DFT results

crystal, symmetry, method, conduction-band effective mass at 12° from [110] [m0], conduction-band effective mass at 17° from [1−10] [m0], electron m* at 18° relative to the c axis [m0]
YAsS4, P-1, r²SCAN+rVV10, 0.55, 0.71, 4.8